Simulation summary

[HSE06] LiN3Si2 [#169]: ΔH_f = -1.17 eV per atom
[r2SCAN] O5ScYZr [#14]: ΔH_f = -3.81 eV per atom
[r2SCAN+rVV10] GeTe3W [#10]: ΔH_f = 0.08 eV per atom
[r2SCAN+rVV10] As2Ga2Zn [#160]: ΔH_f = -0.26 eV per atom